According to r2SCAN, Zr3Pd2Zn4 (Cccm) has a CIE 1976 lightness of 83, an a* (CIELAB colour) of 1, a b* of 4 and a chroma C* of 4.